First-principles data

1. subsurface interstitial O under the Si-terminated NbSi2(10-12) surface, the most weakly bound atom of an adsorbed layer of 4.9 O atoms/nm² (5 per cell), with the others left on the surface, most stable site 2.15 to 4.3 Å deep: RPBE on rescaled rev-vdW-DF2 geometries (remark: the same calculation in rev-vdW-DF2 missed its lab check on pure metals) energy relative to adsorbed O 3.27 eV
2. germanium atom replacing molybdenum in a free-standing 2H-MoTe2 monolayer: HSE (remark: the defect holds the carrier little better than the perfect sheet does; such values missed their lab check) double acceptor level (-2/-1) above Ev 1.57 eV, double acceptor level (-2/-1) below Ec 0.00 eV, ε(-1/-2) vs. vacuum -3.64 eV
3. single gas-phase pair of neutral F and Rb atoms, head-on approach along the lowest potential curve found, at the stated c.m. energy: scalar-relativistic LDA (remark: not checked against measurements) turning-point distance for a collision energy of 1 eV 1.501 Å, turning-point distance for a collision energy of 3 eV 1.442 Å, turning-point distance for a collision energy of 10 eV 1.296 Å, turning-point distance for a collision energy of 30 eV 1.091 Å, turning-point distance for a collision energy of 100 eV 0.859 Å, turning-point distance for a collision energy of 300 eV 0.656 Å
4. Y2Pt in Pnma, #62, r2SCAN-relaxed structure, b < a < c: r2SCAN + Boltzmann transport with a constant mean free path (remark: this method missed its lab check; the bands' parts of the mean Hall coefficient nearly cancel, so unequal scattering could change even its sign; so anisotropic that a polycrystal's value can lie far from the mean) ordinary low-field Hall coefficient RH for B ∥ a at 295 K (negative for electrons) -0.804 ×10⁻¹⁰ m³/C, low-field ordinary Hall constant at 295 K for a field applied along the b direction (positive if hole-like) -4.62 ×10⁻¹⁰ m³/C, ordinary Hall resistivity per unit field ρH/B at 295 K for weak B along c (negative for electron-like conduction) 3.94 ×10⁻¹⁰ m³/C, ordinary Hall effect (OHE) coefficient averaged over orientations at 295 K (weak field, negative for electrons) -0.495 ×10⁻¹⁰ m³/C
5. the gas-phase reaction Al(C2H5)2I → Al(C2H5)I + C2H5: rev-vdW-DF2//PBE0-D3(BJ) (remark: not checked against measurements) enthalpy change for the reaction at 298 K 292.1 kJ mol⁻¹
6. the gas-phase dissociative electron attachment e⁻ + AlCl(NMe2)2 → AlCl(NMe2)⁻ + NMe2: PBE0-D3(BJ)//ωB97X-D3(BJ) (remark: not checked against measurements) thermochemical threshold at 0 K 2.01 eV
7. the gas-phase dissociative electron attachment e⁻ + HiPr-amd → (CH3)2CHNHC(CH3)NC(CH3)2 + H⁻, parent molecule: N,N'-diisopropylacetamidine: ωB97M-V//ωB97X-D3(BJ) (remark: not checked against measurements) thermochemical threshold at 0 K 2.95 eV
8. the reaction Mo((CH3)3CN)2Cl2* → Mo((CH3)3CN)Cl2* + (CH3)3CN* on Mo(110): harmonic transition-state theory on r2SCAN+rVV10//rev-vdW-DF2 (remark: the same calculation in rev-vdW-DF2 missed its lab check on barriers; the barrier may be far too high, as the path may not begin at the reactant's lowest pose; it probably has a faster way to split; further bonds break past the saddle) log10(k1/s⁻¹), forward step, T = 200 °C 6.7, log10(k1/s⁻¹), forward step, T = 300 °C 7.6, log10(k1/s⁻¹), forward step, T = 400 °C 8.2, common logarithm of the reaction probability per molecule striking the surface from the gas at 300 °C 0.0
9. wurtzite zinc oxide, O-site F adjacent to O-site N, charge 0, Cs symmetry, local vibrational mode: the 2nd highest of 4: r²SCAN (remark: its lab check passed, but had no case like this) Δω_harm (¹⁴N → ¹⁵N at the defect N) -18.4 cm^-1
10. Al (aluminum) in Fm-3m, #225, sheared along [1-10] on (110), cell otherwise free to relax: r²SCAN (remark: past the first instability in r2SCAN) change in volume when sheared to 20% strain 1.8 %, change in volume when sheared to 21% strain 1.9 %, change in volume when sheared to 21.9% strain 1.9 %, change in volume when sheared to 22.8% strain 1.9 %, change in volume when sheared to 24.5% strain 1.9 %
11. RuAl (ruthenium aluminide) in Pm-3m, #221, Al-site Ta: r²SCAN (remark: not checked against measurements) dissolution energy of Ta with elemental bulk Ta and Al as reference states -0.56 eV
12. amorphous multicomponent oxide with In, Ga and Zn cations in a mole ratio of 1:3:2, O atom (bonded to 1 In and 3 Ga; 3.75 Å from the defect) at interstitial H (charge -1; as H on metal; nearest metals Zn at 1.7 Å, Zn at 2.1 Å, Ga at 2.5 Å, In at 3.2 Å and Zn at 3.4 Å): r²SCAN (remark: not checked against measurements; a learned potential made the glass; usually not the lowest form at this charge; without the cell's charged background, about 0.2 eV higher per unit of positive charge; with the core hole its sign may differ) initial-state contribution to the O 1s binding energy shift from the average over O atoms in the defect-free film 0.22 eV, O 1s binding energy shift in the initial-state approximation, relative to the same atom without the defect 0.08 eV
13. AlMe2(OiPr) adsorbed on β-Si3N4(0001) with 6.0 OH and 6.0 NH per nm², adsorbed without dissociation, 0.67/nm²: RPBE-D3//r2SCAN+rVV10 (remark: not checked against measurements; counts from the monomer, though the vapour can be largely dimers; the surface is metastable, as it has a lower form) binding energy to the surface (negative if bound) -1.42 eV
14. isolated Ir adatom at an W-alloyed A-type step edge on Ir(111) (W in alternate edge sites): transition-state theory on RPBE with r2SCAN+rVV10's prefactor (remark: the same calculation in r2SCAN+rVV10 missed its lab check on barriers; the added element's arrangement is assumed) step-edge diffusion hop rate per path along the lower side of the step at 25 °C 4.1e-13 s⁻¹, step-edge diffusion hop rate per path along the lower side of the step at 100 °C 4.4e-08 s⁻¹, step-edge diffusion hop rate per path along the lower side of the step at 250 °C 0.024 s⁻¹, step-edge diffusion hop rate per path along the lower side of the step at 400 °C 35 s⁻¹
15. gaseous Ti(NH2)(NMe2)2, name: amidobis(dimethylamido)titanium: ωB97M-V//ωB97X-D3(BJ) (remark: not checked against measurements; a ground state's spin is unsure; the ion is at best metastable) adiabatic electron affinity EA_ad -0.03 eV, VDE (anion) 0.43 eV
16. gas-phase dissociative electron attachment e⁻ + InMe2Br → InMeBr + CH3⁻: PBE0-D3(BJ)//ωB97X-D3(BJ) (remark: not checked against measurements) thermochemical threshold at 0 K 2.61 eV
17. TiO2 crystallized in the anatase phase, (100) film at -0.5% biaxial strain, space group Imma, the ideal anatase cell's axes: r2SCAN+rVV10 (remark: this method missed its lab check; r2SCAN+rVV10 missed a lab check of how strain shifts anatase's soft mode) frequency of the soft mode polarized along a 230 cm^-1, soft-mode frequency along the b axis 251 cm^-1, polar soft-mode frequency ωSM along c 345 cm^-1, Δε_soft/ε_ion along a 0.84, fractional soft-mode contribution to ε_ion along b 0.78, fractional soft-mode contribution to ε_ion along c 1
18. substrate-free ZrO2 film 3 cation layers thick, cut parallel to the (211) plane of the antipolar Pbca crystal, bare slab, Miller indices for a 10.1 × 5.3 × 5.1 Å cell: r2SCAN+rVV10 (remark: not checked against measurements) effective coordination number in cation layer 1 from the surface, averaged over both faces 5.7, effective coordination number in cation layer 2 from the surface, averaged over both faces 6.8
19. wurtzite aluminum nitride in P63mc, #186, H in an interstitial position adjacent to H in an interstitial position, charge 0, C3v symmetry, local vibrational mode: the 2nd highest of 3, a rattling of H2 mixed with its rotation, which is far from harmonic, 2-fold degenerate: HSE06 at r2SCAN's lattice harm. freq. 1316 cm^-1
20. HfZrO4 in Pc, Ge on Hf's site, polar orthorhombic phase, Hf and Zr in alternate (001) planes, charge +1, spin 1/2, about C1 symmetry, nucleus: Hf with 7 O at 2.09 to 2.25 Å, 3.7 Å from the atom with the most spin: r2SCAN on HSE06 geometries spin density integrated over the atom's Voronoi cell -0.003 electrons
21. Si–N bond cleavage in SiF3-NHSiH3 (a silicon nitride cluster model) by HF2⁻ with NH4⁺ in aqueous solution, 3 extra explicit H2O, [preassociated etchant] = 1 M, associative mechanism: ωB97M-V/SMD//B3LYP-D4 (remark: this method missed its lab check; rough, as its top isn't a saddle; ωB97M-V's Si-N barriers are far below those from measured etch rates) effective activation Gibbs energy at 25 °C (maximum rise above the lowest preceding minimum, reactants included) 34.1 kJ mol⁻¹, common logarithm of the transition-state theory (TST) rate per bond per second with 1 molar pre-associated etchant at 25 °C 6.8
22. TiN (100), bare, reaction EtSH → SH* + C2H5* (EtSH = ethanethiol), 1.16 nm² surface unit cell: rev-vdW-DF2//r2SCAN+rVV10 (remark: not checked against measurements) final-state energy with products adsorbed, relative to reactants at infinite separation -1.07 eV
23. interstitial O2 in low-density a-InGaZnO4 (4.75 g/cm³), vs. gas-phase O2, Fermi level set to the CB edge, site by a void, relaxed structure for q = 0: triplet O2, zero metal coordination on each O: HSE06 (relaxed in HSE06) (remark: a learned potential made the glass; not checked against measurements, and a related check on crystals missed; without dispersion; one site in one model) ΔEf (charge -1) -0.41 eV
24. ordered Sc0.125Al0.875N in Cm, #8, Al-site Cr, ordered-alloy cell, site 2a, N coordination number 4, mean interatomic distance to these N atoms 1.91 Å: r2SCAN with HSE06 band edges (remark: this method missed its lab check) lower limit of the stable charge states -2 e